Computed values

Crystal & Space group & Case & Method & Result \\
\hline
A15 V$_3$Ge & Pm-3n & La$_\text{V}$ center, 1 out of 24 & DFT-PBEsol & electronic density of states near the Fermi level (within about 0.4 eV) 1.136 states/eV per atom \\
Al$_3$AgTi$_2$ & R-3m & neutral Vac$_\text{Al}$ center, 24-site supercell & DFT-r2SCAN & electronic density of states near the Fermi level (within about 0.4 eV) 0.536 states/eV per atom; spin polarization P close to the Fermi level -19.69 % \\
Nb$_5$As$_4$ & I4/m & - & DFT-PBEsol & electronic density of states near the Fermi level (within about 0.4 eV) 0.417 states/eV per atom \\
Ag$_2$YSr$_2$ & P4/mbm & Au$_\text{Ag}$ center, 1 out of 12 & DFT-HSE06 & electronic density of states near the Fermi level (within about 0.4 eV) 0.684 states/eV per atom \\
ordered Sc$_2$AsSe$_{0.5}$S$_{0.5}$ & P2/m & neutral Vac$_\text{As}$ center (site 1 of 2), 32-site supercell & DFT (LDA) & electronic density of states near the Fermi level (within about 0.4 eV) 0.467 states/eV per atom \\
ordered Hf$_{0.5}$Ti$_{0.5}$Ir$_2$Zn & P4/mmm & Ti-site vanadium, 1 out of 4 & DFT-r2SCAN & electronic density of states near the Fermi level (within about 0.4 eV) 0.365 states/eV per atom \\
Sr2ZnAl3 & Cm & La substituting for Sr (site 2 of 2), 1 in 8 & DFT-PBEsol & electronic density of states near the Fermi level (within about 0.4 eV) 0.414 states/eV per atom \\
Pt$_2$Mo$_5$Ti & P-4m2 & - & optB88-vdW & electronic density of states near the Fermi level (within about 0.4 eV) 1.039 states/eV per atom \\
Sn$_3$Zr$_5$P & P6$_3$/mcm & Cd$_\text{Sn}$ center, 1 out of 12 & DFT (LDA) & electronic density of states near the Fermi level (within about 0.4 eV) 0.595 states/eV per atom \\
monoclinic Pt$_3$Si & - & Ag$_\text{Pt}$ center (site 2 of 3), 1 out of 24 & DFT-HSE06 & electronic density of states near the Fermi level (within about 0.4 eV) 0.207 states/eV per atom \\
epsilon-FeSi-type NiSi & - & Ti$_\text{Si}$ center, 1 out of 16 & DFT-PBEsol & electronic density of states near the Fermi level (within about 0.4 eV) 0.439 states/eV per atom \\
Ti4ZnN2 & Cmcm & neutral O interstitial, 42-atom cell & DFT-HSE06 & electronic density of states near the Fermi level (within about 0.4 eV) 0.327 states/eV per atom \\